Simulation summary

1. an extra La atom in amorphous SnO2, charge +3, mean over cells: DD-PBE0 on r2SCAN geometries (remark: not checked against measurements; a learned potential made the glass) migration energy barrier to a distance of 10 Å, referenced to the lowest site 4.94 eV
2. wurtzite AlN, Co(Al) defect, charge -2, spin 1, about C1 symmetry, nucleus: N with 4 Al at 1.88 to 1.90 Å, 3.14 Å from the atom with the most spin: r2SCAN on HSE06 geometries (remark: in a test radical the isotropic part was over 25% off the all-electron value) ¹⁴N isotropic hyperfine coupling constant 2.49 MHz, nitrogen-14 anisotropic hyperfine parameter (A∥ − a)/2 0.42 MHz
3. a single Cu adatom at a B step (with a triangular microfacet) of Zn(0001): transition-state theory on r2SCAN+rVV10 (remark: this method missed its lab check on barriers; only a scale, as the barrier is under 3 kT) single-path rate of terrace migration by hopping at 25 °C 6.2e+11 s⁻¹, single-path rate of terrace migration by hopping at 100 °C 8.2e+11 s⁻¹, single-path rate of terrace migration by hopping at 250 °C 1.1e+12 s⁻¹, single-path rate of terrace migration by hopping at 400 °C 1.3e+12 s⁻¹
4. LaF3 surface with (0001) orientation, ligand transfer F* + TiBr4 → Br* + TiFBr3, which hands Br to a top La atom (originally bonded to 9 F), lateral cell area of 1.33 nm²: ωB97M-V//r2SCAN+rVV10 (remark: not checked against measurements; other bonds change too) ΔEr from isolated reactants to desorbed products -0.46 eV, energy of reaction from the isolated reactants to the adsorbed products, without desorption -1.83 eV, energy of the desorbed gaseous product relative to its adsorbed state 1.37 eV
5. reaction Ru(Me-amd)2(CO)2* + O* → Ru(Me-amd)2(CO)* + CO2* on Ru(10-15) precovered with 5.9 O per nm², 1.69 nm² cell, Me-amd: N,N'-dimethylacetamidinate: harmonic transition-state theory on rev-vdW-DF2 (remark: this method missed its lab check on clean surfaces' barriers; the layer rearranges into a higher form than its reference, and a lower one may exist; the search may have missed a lower arrangement of the layer; the barrier may be too low, as DFT didn't follow the whole path; DFT didn't follow the whole path; may be too fast, as any rise to the separated fragments isn't counted) log10 k_fwd (s⁻¹ per site, unit coverages) at 200 °C -4.9, log10 k_fwd (s⁻¹ per site, unit coverages) at 300 °C -1.9, log10 k_fwd (s⁻¹ per site, unit coverages) at 400 °C 0.3
6. Ti in place of one Zr atom 1.1 Å below the Si-terminated ZrSi2(021) surface, axes c < a < b: RPBE on rescaled rev-vdW-DF2 geometries (remark: the same calculation in rev-vdW-DF2 missed its lab check on pure metals) formation energy of substitutional Ti on the Zr site (referenced to the elemental solids) 0.51 eV, E_seg (vs. equivalent site 4.6 Å deep, negative when this site is preferred) -0.02 eV
7. β-Ga2O3 (C2/m), Tc on Ga's site, charge +3, spin 1/2, on the Ga site with 4 O at a mean 1.84 Å, about Cs symmetry, nucleus: O with 1 Tc at 1.76 Å and 2 Ga at 1.97 to 2.23 Å, 1.76 Å from the atom with the most spin, mean of 2 alike: HSE06 ¹⁷O principal hyperfine coupling constant (smallest in magnitude) 11.2 MHz, oxygen-17 hyperfine interaction tensor eigenvalue with the middle absolute value 15.0 MHz, ¹⁷O HFC principal value Aii (greatest in magnitude) -32.0 MHz, core spin-polarisation contribution to A_iso(¹⁷O) 7.98 MHz
8. single Rh adatom at a close-packed step on the Au(100) surface: r2SCAN+rVV10 (remark: the adatom is metastable, as it's lower once it enters or rearranges the surface; functionals disagree on its spin) E(step foot) − E(terrace) -0.245 eV
9. cubic Y2O3 (Ia-3), N(O)–Si(Y), charge +1, C1 symmetry, atom: the defect's N, with 1 Si, 3 Y and 8 O as neighbours: r2SCAN Einstein frequency along the stiffest axis (all other atoms fixed) 628 1/cm, Einstein wavenumber along the intermediate principal axis (all other atoms fixed) 337 1/cm, lowest vibrational wavenumber from the single-atom partial Hessian (all other atoms frozen) 306 1/cm
10. a-InGaZnO (In:Ga:Zn = 4:1:1), H atom (neighbours In at 2.06 Å (which has 5 O), In at 2.12 Å (4 O), In at 2.19 Å (4 O); nearest O at 2.71 and 2.75 Å) at an O vacancy holding one H (charge +1; as H on metal; the missing O was bonded to 3 In; nearest metals In at 2.1 Å, In at 2.2 Å, In at 2.2 Å, In at 3.0 Å and In at 3.5 Å): HSE06 on r2SCAN geometries (remark: such values missed their lab check, which had only other elements; a learned potential made the glass; the sign means little, as η is near 1) ²H quadrupole coupling C_Q (eQV_zz/h) -0.028 MHz, asymmetry parameter η of the electric field gradient tensor 0.94
11. an O vacancy with added S near the interface of Al2O3 on GaN(0001), 0.8 Å into the amorphous Al2O3 from interface 1, the Ga face, (0001), of GaN against Al2O3: r2SCAN (remark: one site in one model; shallow levels aren't counted; includes a wider rearrangement of the stack) stable charge state at the VBM of GaN 2 e, favored charge state under n-type-limit conditions, EF = EC of GaN 0.00 e
12. uncovered (0001) surface of the hexagonal phase of La2O3, ordered monolayer of the alcohol C4H10O (R-OH → RO* + H*, R = butyl, H* on a surface anion): BEEF-vdW on rev-vdW-DF2 geometries (remark: this kind of calculation missed its lab check; at one density or more, includes a rearrangement of the surface) optimal packing density among 2.99, 3.74 and 4.99 (lowest energy per molecule) 3.74 molecules/nm²
13. C vacancy near the interface of nitrided SiO2 on the polar faces of 4H-SiC, 3.8 Å into the 4H-SiC from interface 1 (4H-SiC Si face (0001), SiO2 nitrided): TASK (remark: one site in one model; a metastable level in HSE06; the same calculation in HSE06 missed its lab check) 0/-1 CTL referenced to the 4H-SiC VBM 2.35 eV, -1/-2 CTL referenced to the 4H-SiC VBM 2.02 eV
14. gaseous SnH(NMe2), name: (dimethylamido)hydridotin: G0W0@ωB97X-D3(BJ)//ωB97X-D3(BJ) (remark: not checked against measurements) binding energy of occupied level 8 counted down from the HOMO, degenerate levels counted once 15.5 eV, binding energy of occupied level 9 counted down from the HOMO, degenerate levels counted once 16.5 eV, binding energy of occupied level 10 counted down from the HOMO, degenerate levels counted once 20.2 eV, binding energy of occupied level 11 counted down from the HOMO, degenerate levels counted once 22.9 eV, binding energy of occupied level 12 counted down from the HOMO, degenerate levels counted once 27.3 eV
15. alpha-quartz SiO2 (P3_221), Ga(Si)–Sn(Si), charge 0, spin 1/2, about C1 symmetry, nucleus: O with 1 Si at 1.60 Å and 1 Ga at 1.78 Å, 2.68 Å from the atom with the most spin: HSE06 ¹⁷O principal hyperfine coupling constant (smallest in magnitude) 0.23 MHz, oxygen-17 hyperfine interaction tensor eigenvalue with the middle absolute value 0.46 MHz, ¹⁷O HFC principal value Aii (greatest in magnitude) -34.0 MHz, core spin-polarisation contribution to A_iso(¹⁷O) 9.26 MHz
16. the first transition state in the aqueous cleavage of the Si-O bond of Si(OSiH3)(OH)2-OSiH3 (a cluster model of SiO2) by OH⁻, 4 further explicit waters, etchant at 1 mol/L, associative path; at this point: Si-O forms and H transfer: B3LYP-D4/C-PCM Si–O distance to the leaving group 1.640 Å, imaginary-mode frequency νi (magnitude) 199 1/cm, d(Si–O) of the forming bond 2.364 Å, entering group–reaction centre–leaving group angle 85 degrees
17. GaAs (F-43m), Ti_Ga substitutional defect at a 30° Shockley partial with Ga core, Burgers vector 1/6⟨112⟩, line along ⟨110⟩, glide plane (111), core structure: glide set, with its core atoms paired along the line, one defect per 16.0 Å of line: HSE06 on r2SCAN geometries (remark: the same calculation in r2SCAN missed its lab check in Si) dislocation binding energy of the defect with charge 0, positive if attractive 0.41 eV, dislocation binding energy of the defect with charge +1, positive if attractive 0.54 eV
18. H:Si(100)-2×1 with both atoms of every dimer singly terminated, reaction Si-H* + SiH2Me2 → Si-SiHMe2* + H2 (ligand exchange on a hydrogen-ended surface), periodic cell with a 1.18 nm² cross section: transition-state theory on HSE06-D3(BJ)//r2SCAN+rVV10 (remark: not checked against measurements) lg(k/s⁻¹) for passage over the barrier from the adsorbed state at 300 °C -6.3, lg(k/s⁻¹) for passage over the barrier from the adsorbed state at 400 °C -3.4
19. otherwise uncovered (110) surface of GaAs, reaction CH3* + H* → CH4(g) (recombinative desorption) at two bonded surface atoms (Ga-CH3 and Bi-H), 1.35 nm² slab cell: transition-state theory on HSE06-D3(BJ)//r2SCAN+rVV10 (remark: r2SCAN+rVV10 missed its lab check on barriers) lg(k/s⁻¹) at 400 °C 5.7, lg(k/s⁻¹) at 550 °C 7.0, lg(k/s⁻¹) at 700 °C 7.9
20. 1L AlInTe3 (α-In2Se3 prototype, bottom→top Te-Al-Te-In-Te), AbBaC polar variant clamped to the reference lattice, the reference being the polar form with tetrahedral metal at the bottom: PBEsol (remark: not checked against measurements; the gap closes away from the polar form, so it's sensitive to the k-mesh) ΔE relative to the polar phase 2.39 meV per 5-atom cell
21. β-Si3N4(0001) with surface group densities of 6.0 nm⁻² for OH and 6.0 nm⁻² for NH, etch step (*N)2(*NH)SiF + HF(g) → (*N)(*NH)SiF2 + *NH (HF breaking the Si-N back bond (to *N), with a neighbouring group of the surface as the proton's relay), periodic slab with a lateral area of 1.50 nm²: transition-state theory on HSE06-D3(BJ)//r2SCAN+rVV10 with a CCSD(T) cluster correction (remark: r2SCAN+rVV10 missed its lab check on barriers; a higher saddle may lie on the way; a lower path may exist; the surface is metastable, as it has a lower form) log10 of the elementary-step rate per free surface site in s⁻¹ from the gas at p = 1 Torr and T = 25 °C -28.7, log10 of the elementary-step rate per free surface site in s⁻¹ from the gas at p = 1 Torr and T = 250 °C -15.2, log10 of the elementary-step rate per free surface site in s⁻¹ from the gas at p = 1 Torr and T = 600 °C -8.0, log10 of the rate constant in s⁻¹ for passage from the adsorbed state through the TS at 25 °C -26.7, log10 of the rate constant in s⁻¹ for passage from the adsorbed state through the TS at 250 °C -9.8, log10 of the rate constant in s⁻¹ for passage from the adsorbed state through the TS at 600 °C -0.8
22. the gas-phase dissociative electron attachment e⁻ + Cr(CO)5(PF3) → Cr(CO)5 + PF3⁻: B2GP-PLYP-D3(BJ)//ωB97X-D3(BJ) (remark: not checked against measurements) thermochemical reaction threshold ΔE(0 K) 2.41 eV
23. amorphous indium zinc oxide with an atomic In:Zn ratio of 2:1, O atom (bonded to 2 In and 2 Zn; to 1 In and 2 Zn without the defect; 2.92 Å from the defect) at two interstitial H from a split H2 (charge 0; as one H on metal and a hydroxyl; the metals nearest to either H are Zn at 1.6 Å, Zn at 2.4 Å, In at 2.5 Å, Zn at 2.6 Å and In at 2.7 Å): r2SCAN (remark: not checked against measurements; a learned potential made the glass; with the core hole its sign may differ) initial-state chemical shift of the O 1s binding energy from its mean in the defect-free film 0.00 eV, O 1s BE shift (initial state only, same atom, defective minus pristine) 0.36 eV
24. amorphous In-Ga-Zn oxide (In:Ga:Zn = 1:2:1), Ga atom (bonded to 4 O; 3.89 Å from the defect) at interstitial H (charge -1; as H on metal; nearest metals Ga at 1.6 Å, Zn at 2.1 Å, In at 2.8 Å, Zn at 3.0 Å and Zn at 3.2 Å): LAK on r2SCAN geometries (remark: such values missed their lab check; a learned potential made the glass; usually not the lowest form at this charge) quadrupole interaction constant C_Q of the ⁷¹Ga nucleus -19.4 MHz
25. interstitial O atom in the vicinity of the a-HfO2/a-In2O3 interface, at a depth of 0.3 Å in amorphous HfO2 from interface 2, bonded to 1 Hf + 2 O for q = +2 and to 3 Hf for q = -2: HSE06 (remark: one site in one model; a metastable level; includes a wider rearrangement of the stack; not converged with the cell's size; its depth differs with its charge; this method missed its lab check) Fermi level above the amorphous In2O3 VBM at which charge states -1 and -2 have equal formation energy 1.45 eV, depth of the (-1/-2) defect level below the conduction band edge of amorphous In2O3 0.59 eV, Fermi level above the amorphous HfO2 VBM at which charge states -1 and -2 have equal formation energy 1.45 eV, depth of the (-1/-2) defect level below the conduction band edge of amorphous HfO2 4.10 eV
26. reaction Co(acac)3* → Co(acac)2* + acac* on Co/Si-terminated CoSi2(110), acac: acetylacetonate: rev-vdW-DF2 (remark: DFT didn't follow the whole path) Co-O bond length in the transition state (breaking bond) 3.01 Å, magnitude of the imaginary vibrational wavenumber at the saddle point, slab kept rigid 109 1/cm, net adsorbate charge at the transition state from Bader analysis -2.76 e, ZPVE correction to the forward barrier height -0.07 eV
27. hydroxylated α-Al2O3(0001), with 15.3 bridging OH per nm², adsorbed product of the step O-AlMe(OiPr)* + O3 → O-AlMe(OCMe2-OOOH)* (earlier: AlMe2(OiPr) monomer binds at O-H and loses Me as CH4), coverage 0.73 per nm²: r2SCAN on r2SCAN+rVV10 geometries (remark: the product may have lower forms) vacuum-level shift upon adsorption (vs. the adsorbate-free surface) 0.98 eV
28. gas-phase dissociative ionization e⁻ + TiH(vinyl)3 → TiH(vinyl)2⁺ + C2H3 + 2 e⁻: CCSD(T)//ωB97X-D3(BJ) (remark: not checked against measurements; some of this molecule's thresholds have a large triples correction) thermochemical reaction threshold ΔE(0 K) 9.74 eV
29. Al(C2H5)2Br adsorbed on Al-terminated D023-ZrAl3(110): optB88-vdW//rev-vdW-DF2 (remark: the same calculation in rev-vdW-DF2 missed its lab check; some starts fell apart, so it may be short-lived) adsorption energy ΔE_ads (exothermic negative) -1.68 eV, formation energy taking Al(s), HBr(g), CH4(g) and H2(g) as the reference states -0.17 eV
30. amorphous In-Ga oxide (In:Ga = 1:5), Ga atom (bonded to 4 O at 1.81 to 1.86 Å) (the higher in coupling of 2 such), defect-free, quenched sample 8: r2SCAN with semicore states (remark: such values missed their lab check; a learned potential made the glass) quadrupole interaction constant C_Q of the ⁷¹Ga nucleus 24.2 MHz
31. 3C-GaP, Pt(Ga) defect, most stable configuration of each charge state: DD-r2SCAN (remark: the spin is unsure; not checked against measurements) V_rel (q = 0) -1.2 Å^3, formation energy sensitivity to equibiaxial tensile strain in the (001) plane for the defect with charge 0, ∂E_form/∂ε 8 meV/%, strain coefficient of the formation energy for uniaxial stress along [110], tension positive, charge state q = 0 4 meV/%
32. amorphous gallium zinc oxide with an atomic Ga:Zn ratio of 2:1, O atom (bonded to 2 Ga and 1 Zn; 3.57 Å from the defect) at an O vacancy holding two H (charge 0; as two H on metals; the missing O was bonded to 2 Ga and 2 Zn; nearest metals Zn at 1.7 Å, Ga at 2.0 Å, Ga at 2.2 Å, Zn at 2.4 Å and Zn at 3.5 Å): r2SCAN (remark: not checked against measurements; a learned potential made the glass; with the core hole its sign may differ) initial-state chemical shift of the O 1s binding energy from its mean in the defect-free film 0.29 eV, O 1s BE shift (initial state only, same atom, defective minus pristine) 0.00 eV